Computed values

compound & method & remark & standard deviation σ of the site-resolved reaction energies for filling oxygen vacancies of charge 0 from ½F$_2$ to give defects of charge +1 with the Fermi level at the bottom of the conduction band [eV] & standard deviation σ of the site-resolved reaction energies for filling oxygen vacancies of charge +2 from ½F$_2$ to give defects of charge +1 with the Fermi level at the bottom of the conduction band [eV] \\
\hline
O-site F in amorphous Ga-Zn mixed oxide ([Ga]:[Zn] = 1:1) & HISS & a learned potential made the glass; not checked against measurements & 0.41 & 0.60 \\